DFT results

At the r2SCAN+rVV10 level, a neutral missing iron atom (next to 4 Fe, 3 Ga and 1 Ir) in Fe$_6$IrGa in No. 166 (32-atom cell) shows a density of states within about 0.4 eV of the Fermi level of 0.487 states/eV per atom, a spin polarisation near the Fermi level of -24.22 %, a net spin moment of the cell of 66.04 μB and a largest spin moment on one atom of 3.011 μB.
At the optB88-vdW level, rhenium substituting for manganese in CsCl-type MnPd (1 in 16) shows a density of states within about 0.4 eV of the Fermi level of 0.725 states/eV per atom, a spin polarisation near the Fermi level of -0.05 % and a largest spin moment on one atom of 3.879 μB.
According to HSE06 hybrid DFT, rhodium substituting for arsenic in luzonite (Cu$_3$AsS$_4$) (1 in 4) has a density of states within about 0.4 eV of the Fermi level of 0.042 states/eV per atom.
At the optB88-vdW level, a neutral missing germanium atom (site 2 of 12) in Ge$_6$C in No. 160 (42-atom cell) shows a density of states within about 0.4 eV of the Fermi level of 0.191 states/eV per atom.
At the r2SCAN+rVV10 level, ScNbFeGe$_2$ in No. 12 (remark: doubtful: the average over energy may be far from the value at the Fermi level itself, and can even change the other way) shows a density of states within about 0.4 eV of the Fermi level of 0.667 states/eV per atom.
At the r2SCAN+SOC level, Hf substituting for Sc in ScRh2Pt in P4/mmm (1 in 8) shows a density of states within about 0.4 eV of the Fermi level of 0.805 states/eV per atom.
According to r2SCAN-L, chlorine substituting for oxygen (next to 2 Ir and 1 W) in IrWO$_5$ in No. 38 (1 in 20) has a density of states within about 0.4 eV of the Fermi level of 0.340 states/eV per atom.
At the r2SCAN+D3(BJ)-ATM level, HfTa$_5$N$_6$ in No. 164 shows a density of states within about 0.4 eV of the Fermi level of 0.292 states/eV per atom.